DFT results

Within PET-OMat-S (machine-learned potential), trigonal CaAl2Ge2O8 (space group P-3) (remark: without LO-TO splitting) is found to have a top zone-centre optical mode of 1037 cm⁻¹.
Within HSEsol, tetragonal CaAgZnSi2 (space group I-4m2) (remark: without LO-TO splitting) is found to have a top zone-centre optical mode of 474 cm⁻¹.
Y2CoRu3P4 (space group C222) (+2% biaxial strain in the (001) plane) was studied in GGA-PBEsol (remark: without LO-TO splitting), where its top zone-centre optical mode equals 408 cm⁻¹.
Within HISS, tetragonal ZnAl2Se4 (space group I-42m) (remark: without LO-TO splitting) is found to have a top zone-centre optical mode of 422 cm⁻¹.
Within DFT-LDA, L10 TaIr (uniaxially strained by +0.5% along [100]) (remark: without LO-TO splitting) is found to have a top zone-centre optical mode of 186 cm⁻¹.
Within GGA-PBEsol, Ruddlesden-Popper Ba2RuO4 (remark: without LO-TO splitting) is found to have a top zone-centre optical mode of 572 cm⁻¹.
rhombohedral Ag2GeTeO6 (space group R3) was studied in MACE-MPA-0 (machine-learned potential) (remark: without LO-TO splitting), where its top zone-centre optical mode equals 622 cm⁻¹.
Within r²SCAN, monoclinic La4Te3SeS3 (space group C2) (fixed Y4Te3SeS3 cell) (remark: without LO-TO splitting) is found to have a top zone-centre optical mode of 341 cm⁻¹.